First-principles data

- Br₂CsF₄RbTe in No. 119: MS2 volume per atom 30 A^3/atom
- As₂KTa in No. 122, +1.6% biaxial strain in the (001) plane: GGA-PBEsol volume per atom 33 A^3/atom
- Zr3PdAu5Al3 in Imm2: r²SCAN formation energy from the elements -0.6 eV atom⁻¹
- RuZr in R-3m: SCAN+rVV10 DOS near EF (about ±0.4 eV) 0.295 states/eV per atom
- LaLuO₃ in No. 31: GGA-PBEsol bulk modulus B 135 GPa
- O₃SbSr in No. 148: SevenNet-l3i5 (machine-learned potential) volume per atom 15 A^3/atom
- Nb3Mn2Pd in P4/mmm: r²SCAN volume per atom 15 A^3/atom
- ordered Ba₀.₅Sr₀.₅AlGaO₄ in No. 147: DD-RSH-CAM calculated direct band gap 7.498 eV